Simulation summary

Within r²SCAN, BaPbHf2O6 [#8] is found to have a calculated minimum vertical band gap of 4.431 eV.
Within GW (G0W0 from PBEsol), ordered ZnS0.5Se0.5 [#115] is found to have a calculated minimum vertical band gap of 2.391 eV.
Y2GeSiO7 [#8] (biaxial ε∥ = +0.5%, (010) plane) was studied in HSE06@PBE, where its calculated minimum vertical band gap equals 6.143 eV.
Within LAK, 4H diamond (C) [P63/mmc] is found to have a calculated minimum vertical band gap of 5.771 eV. Measurements on C (diamond, Fd-3m) find a smallest direct gap of 7.3 eV (Γ25'v to Γ15c).
CdZnS2 [P-4m2] (-0.5% biaxial strain in the (110) plane) was studied in HSE06@PBE, where its calculated minimum vertical band gap equals 2.340 eV.
Within GGA-PBEsol, CuSbSe2O8 [#6] is found to have a calculated minimum vertical band gap of 0.645 eV.
MgZn5O6 [#8] (biaxial ε∥ = -2.4%, (001) plane) was studied in GGA-PBE, where its calculated minimum vertical band gap equals 1.030 eV.
Within HSE06@PBE, trigonal LiNbO3 (biaxial ε∥ = -1.5%, (0001) plane) is found to have a calculated minimum vertical band gap of 5.521 eV. Experiment gives unstrained LiNbO3 (R3c) a smallest direct gap of 4.0 eV (single crystal, 298 K, direct transition).